GaF3 + SiCl4 → GaClF2 + SiCl3F (gas-phase ligand exchange); r2SCAN-D4//ωB97X-D3(BJ) (remark: not checked against measurements); heat of reaction ΔH at 298 K -87.5 kJ/mol
homogeneous gas reaction IrCl3 + SiF2 → Ir(SiClF2)Cl2 (bond insertion); PBE0-D3(BJ)//ωB97X-D3(BJ) (remark: the same calculation in ωB97M-V missed its lab check on transition metals' reaction enthalpies; strong spin-orbit coupling is left out); heat of reaction ΔH at 298 K -324.7 kJ/mol
Sn(C2H5)Cl + Zn(C2H5)2 → Sn(C2H5)2 + Zn(C2H5)Cl (gas-phase ligand exchange); CCSD(T)//ωB97X-D3(BJ) (remark: not checked against measurements); heat of reaction ΔH at 298 K -4.3 kJ/mol
protonolysis reaction Nb(NH2)F4(g) + NH3(g) → Nb(NH2)2F3(g) + HF(g); CCSD(T)//ωB97X-D3(BJ) (remark: the same calculation in ωB97M-V missed its lab check on transition metals' reaction enthalpies); heat of reaction ΔH at 298 K 67.3 kJ/mol
gas-phase oxidative addition Ru(chd)(CO)2 + GeH4 → RuH(GeH3)(chd)(CO)2, chd: 1,3-cyclohexadiene; ωB97M-V//ωB97X-D3(BJ) (remark: this method missed its lab check on transition metals' reaction enthalpies; a species has a lower, rearranged form); heat of reaction ΔH at 298 K -110.4 kJ/mol; ΔrG(100 °C, 1 bar) -52.2 kJ/mol; ΔrG(200 °C, 1 bar) -36.4 kJ/mol; ΔrG(300 °C, 1 bar) -20.7 kJ/mol; ΔrG(400 °C, 1 bar) -5.3 kJ/mol
the gas-phase reaction RuBr3 + H2 → RuHBr2 + HBr; CCSD(T)//PBE0-D3(BJ) (remark: not checked against measurements; the program warned about an electronic state); heat of reaction at 298 K (ΔH, negative if exothermic) 30.4 kJ/mol
ScCl3 + In(CH3)3 → Sc(CH3)Cl2 + In(CH3)2Cl (gas-phase ligand exchange); CCSD(T)//ωB97X-D3(BJ) (remark: not checked against measurements); heat of reaction ΔH at 298 K 59.2 kJ/mol
the gas-phase ligand exchange SiH3OCH3 + BH3 → SiH4 + BH2OCH3; PBE0-D3(BJ)//ωB97X-D3(BJ) (remark: not checked against measurements); heat of reaction ΔH at 298 K -77.5 kJ/mol
gas-phase oxidative addition Ru(tmm)(CO)2 + Cl2 → Ru(tmm)Cl2(CO)2, tmm: trimethylenemethane; ωB97M-V//ωB97X-D3(BJ) (remark: this method missed its lab check on transition metals' reaction enthalpies; a species has a lower, rearranged form); heat of reaction ΔH at 298 K -186.4 kJ/mol; ΔrG(100 °C, 1 bar) -128.6 kJ/mol; ΔrG(200 °C, 1 bar) -112.8 kJ/mol; ΔrG(300 °C, 1 bar) -97.2 kJ/mol; ΔrG(400 °C, 1 bar) -81.6 kJ/mol
gas-phase oxidative addition Rh(EtCp) + H2S → RhH(EtCp)(SH); PW6B95-D3(BJ)//ωB97X-D3(BJ) (remark: the same calculation in ωB97M-V missed its lab check on transition metals' reaction enthalpies); heat of reaction ΔH at 298 K -200.4 kJ/mol
the gas-phase insertion MoBr4 + SiH2 → Mo(SiH2Br)Br3; ωB97M-V//ωB97X-D3(BJ) (remark: this method missed its lab check on transition metals' reaction enthalpies); heat of reaction ΔH at 298 K -228.1 kJ/mol; ΔrG(100 °C, 1 bar) -174.3 kJ/mol; ΔrG(200 °C, 1 bar) -159.3 kJ/mol; ΔrG(300 °C, 1 bar) -144.3 kJ/mol; ΔrG(400 °C, 1 bar) -129.3 kJ/mol
protonolysis reaction TiH3Cl(g) + H2(g) → TiH4(g) + HCl(g); ωB97M-V//ωB97X-D3(BJ) (remark: this method missed its lab check on transition metals' reaction enthalpies); heat of reaction ΔH at 298 K 197.3 kJ/mol; ΔrG(100 °C, 1 bar) 194.1 kJ/mol; ΔrG(200 °C, 1 bar) 193.5 kJ/mol; ΔrG(300 °C, 1 bar) 193.0 kJ/mol; ΔrG(400 °C, 1 bar) 192.7 kJ/mol
the gas-phase oxidative addition RhCp + HF → RhHCpF; ωB97M-V//ωB97X-D3(BJ) (remark: this method missed its lab check on transition metals' reaction enthalpies); heat of reaction ΔH at 298 K -94.1 kJ/mol; ΔrG(100 °C, 1 bar) -45.7 kJ/mol; ΔrG(200 °C, 1 bar) -32.2 kJ/mol; ΔrG(300 °C, 1 bar) -18.6 kJ/mol; ΔrG(400 °C, 1 bar) -5.1 kJ/mol
the gas-phase ligand exchange Ti(CH3)2Cp2 + AlCl3 → Ti(CH3)Cp2Cl + Al(CH3)Cl2; PBE0-D3(BJ)//ωB97X-D3(BJ) (remark: not checked against measurements); heat of reaction ΔH at 298 K -52.6 kJ/mol
gas-phase protolysis SiH(N(CH3)2)(OH)2 + H2O → Si(N(CH3)2)(OH)3 + H2; PW6B95-D3(BJ)//ωB97X-D3(BJ); heat of reaction ΔH at 298 K -107.9 kJ/mol
gas-phase abstraction reaction of Ta(CH3)3Cl2 with CF3 to give Ta(CH2)(CH3)2Cl2 and CHF3; PW6B95-D3(BJ)//ωB97X-D3(BJ) (remark: the same calculation in ωB97M-V missed its lab check on transition metals' reaction enthalpies); heat of reaction ΔH at 298 K -34.3 kJ/mol
HfH2I2 + SiH4 → HfH3I + SiH3I (gas-phase ligand exchange); PW6B95-D3(BJ)//ωB97X-D3(BJ) (remark: not checked against measurements); heat of reaction ΔH at 298 K 129.2 kJ/mol
gas-phase reaction Si(CH3)2(N(CH3)2)2 + Si(NH2)(OSiH3)3 → Si(CH3)2(NH2)(N(CH3)2) + Si(OSiH3)3(N(CH3)2), second reactant: a molecular model of an amino group on oxide; surface modeled: silicon oxynitride; PW6B95-D3(BJ)//ωB97X-D3(BJ) (remark: not checked against measurements); heat of reaction ΔH at 298 K -0.8 kJ/mol
protonolysis reaction Ti(NH2)2I2(g) + NH3(g) → Ti(NH2)3I(g) + HI(g); r2SCAN-D4//ωB97X-D3(BJ) (remark: the same calculation in ωB97M-V missed its lab check on transition metals' reaction enthalpies); heat of reaction ΔH at 298 K 69.3 kJ/mol
Rh(CH2CHCH2)(CO)2 + In(CH3)3 → Rh(CH3)(CO)2 + In(CH2CHCH2)(CH3)2 (gas-phase ligand exchange); ωB97M-V//ωB97X-D3(BJ) (remark: not checked against measurements); heat of reaction ΔH at 298 K 158.0 kJ/mol; ΔrG(100 °C, 1 bar) 147.9 kJ/mol; ΔrG(200 °C, 1 bar) 145.5 kJ/mol; ΔrG(300 °C, 1 bar) 143.2 kJ/mol; ΔrG(400 °C, 1 bar) 140.9 kJ/mol
gas-phase reaction SnCl2 + (CH3)3CNH2 → Sn((CH3)3CNH)Cl + HCl; PW6B95-D3(BJ)//ωB97X-D3(BJ); heat of reaction ΔH at 298 K 75.9 kJ/mol
the gas-phase ligand exchange Ir(hfac)(CO)2 + SiH2Cl2 → IrCl(CO)2 + SiH2ClOC(CF3)(CHC(CF3)(O)), hfac: hexafluoroacetylacetonate; PBE0-D3(BJ)//ωB97X-D3(BJ) (remark: not checked against measurements); heat of reaction ΔH at 298 K 114.3 kJ/mol
ReCl5 + BH3 → ReHCl4 + BH2Cl (gas-phase ligand exchange); CCSD(T)//ωB97X-D3(BJ) (remark: not checked against measurements; strong spin-orbit coupling is left out); heat of reaction ΔH at 298 K -37.6 kJ/mol
the gas-phase ligand exchange Sn(C2H5)Cl3 + Zn(C2H5)2 → Sn(C2H5)2Cl2 + Zn(C2H5)Cl; PBE0-D3(BJ)//ωB97X-D3(BJ) (remark: not checked against measurements); heat of reaction ΔH at 298 K -80.5 kJ/mol
gas-phase abstraction Sc(Me-amd)Cp2 + H → Sc(CH3NC(CH3)NCH2)Cp2 + H2, Me-amd: N,N'-dimethylacetamidinate; PW6B95-D3(BJ)//ωB97X-D3(BJ) (remark: the same calculation in ωB97M-V missed its lab check on transition metals' reaction enthalpies); heat of reaction ΔH at 298 K -84.2 kJ/mol
reaction YCl3(g) + SiH3N(CH3)2(g) → Y(N(CH3)2)Cl2(g) + SiH3Cl(g) (ligand exchange); CCSD(T)//ωB97X-D3(BJ) (remark: not checked against measurements); heat of reaction ΔH at 298 K 64.5 kJ/mol
gas-phase protolysis Hf(N(CH3)2)3Cp + HI → Hf(N(CH3)2)2CpI + HN(CH3)2; r2SCAN-D4//ωB97X-D3(BJ) (remark: the same calculation in ωB97M-V missed its lab check on transition metals' reaction enthalpies); heat of reaction ΔH at 298 K -107.3 kJ/mol
protonolysis reaction W(CH3O)Br4(g) + CH3OH(g) → W(CH3O)2Br3(g) + HBr(g); PW6B95-D3(BJ)//ωB97X-D3(BJ) (remark: the same calculation in ωB97M-V missed its lab check on transition metals' reaction enthalpies; strong spin-orbit coupling is left out); heat of reaction ΔH at 298 K -24.5 kJ/mol
SiH2I2 + SiH(CH3)3 → SiH3I + SiI(CH3)3 (gas-phase ligand exchange); PW6B95-D3(BJ)//ωB97X-D3(BJ) (remark: not checked against measurements); heat of reaction ΔH at 298 K -20.8 kJ/mol
protonolysis reaction SiH(CH3)3(g) + CH3CH2OH(g) → Si(CH3)3(OCH2CH3)(g) + H2(g); PBE0-D3(BJ)//ωB97X-D3(BJ); heat of reaction ΔH at 298 K -90.4 kJ/mol
gas-phase insertion Co(tmeda)Cl2 + SiF2 → Co(SiClF2)(tmeda)Cl, tmeda: tetramethylethylenediamine; ωB97M-V//ωB97X-D3(BJ) (remark: this method missed its lab check on transition metals' reaction enthalpies); heat of reaction ΔH at 298 K -111.0 kJ/mol; ΔrG(100 °C, 1 bar) -45.6 kJ/mol; ΔrG(200 °C, 1 bar) -27.4 kJ/mol; ΔrG(300 °C, 1 bar) -9.3 kJ/mol; ΔrG(400 °C, 1 bar) 8.7 kJ/mol
the gas-phase oxidative addition RhCl3 + SiHCl3 → RhH(SiCl3)Cl3; CCSD(T)//ωB97X-D3(BJ) (remark: the same calculation in ωB97M-V missed its lab check on transition metals' reaction enthalpies; a ground state's spin is unsure; a species has a lower, rearranged form; the bond is only partly broken in the product); heat of reaction ΔH at 298 K -69.6 kJ/mol